Computed values

Within r2SCAN with semicore states, an O atom (bonded to 2 In, 1 Ga and 1 Zn at 1.89 to 2.43 Å) in melt-quenched amorphous InGaZnO4 (quench rate 3 K/ps) (pristine, quenched model 5) (remark: such values missed their lab check; a learned potential made the glass) is found to have a C_Q(¹⁷O) of 3.10 MHz.